* V2Mn4GeSi (P4/mmm): DFT-HSE06 calculated band gap 0.00 eV